When an O atom (bonded to 2 H, and to Hf of the surface; donating 2 H bonds to O) of intact adsorbed H2O on hydroxylated monoclinic HfO2(001), with 7.6 bridging OH per nm² (coverage 0.95 per nm²) is calculated with PBEsol ΔSCF on r2SCAN+rVV10 geometries (remark: not checked against measurements), the O 1s binding energy shift relative to O bonded to 2 H in gas-phase H<sub>2</sub>O is -1.11 eV.

We ran HSE06 ΔSCF on r2SCAN geometries on an O atom (neighbours Ga at 1.81 Å (which has 4 O), Ga at 1.85 Å (4 O), Ga at 2.17 Å (4 O); 2.59 Å from the defect) at an O vacancy with one H 2.6 Å away (charge -1; as H on metal; the missing O was bonded to 3 Ga; the metals nearest to the vacant site are Ga at 1.4 Å, Ga at 1.6 Å, Ga at 2.2 Å, Ga at 3.4 Å and Zn at 3.4 Å) in amorphous ternary oxide containing gallium and zinc in a mole ratio of 2 to 1 (remark: not checked against measurements; a learned potential made the glass; metals trap two of the electrons; without the cell's charged background, about 0.2 eV higher per unit of positive charge) and found that its XPS chemical shift ΔE<sub>b</sub> of the O 1s level relative to its mean in the defect-free film is -0.18 eV.